Hf0.5Zr0.5O2:Sc (Pca2₁, 12.5% cation-site substitution, 3.12% of O sites vacant for charge balance) ((111) thin film under +2% epitaxial strain, equal biaxial, one Hf14Zr14Sc4O62 SQS supercell, single-domain, Cartesian 1 along the longest lattice vector of the polar cell, 3 along +P with fluorite as the zero of polarization) was studied in r2SCAN (remark: not checked against measurements; the polar phase is strongly distorted; functionals disagree widely), where its piezoelectric strain coefficient d33,f of a clamped thin film, normal to the film plane equals 4.97 pm/V.

one Sc atom on a free-standing pristine PtS2 monolayer with the octahedral 1T structure was studied in RPBE on r²SCAN+rVV10 geometries (remark: not checked against measurements; a trap on the path costs more to leave), where its out-of-plane migration barrier through the layer from the landing site equals 0.55 eV.

gaseous SeMe(CF3) (name: methyl(trifluoromethyl)selenium) was studied in ωB97X-D3(BJ), where its Hirshfeld charge on Se equals 0.04 e, its Hirshfeld partial charge on the methyl (Me) ligand equals 0.04 e and its sum of Hirshfeld atomic charges over the CF3 group equals -0.08 e.

Interstitial H (charge 0; as H on metal; nearest metals Zn at 1.7 Å, In at 2.5 Å, Ga at 2.6 Å, In at 2.7 Å and In at 2.7 Å) in amorphous In-Ga-Zn-O (In:Ga:Zn = 2:1:1) was studied in HSE06 on r²SCAN geometries (remark: not checked against measurements; a learned potential made the glass; this form is never the stable one in HSE06), where its square root of the second central moment of the full EPR spectrum due to In, Ga and H hyperfine interactions equals 21.5 mT, its square root of the second central moment of the full EPR spectrum due to In, Ga and H hyperfine interactions without the nucleus contributing most equals 13.9 mT and its effective fraction of the ~170-atom cell over which the spin is delocalised (participation ratio) equals 0.032.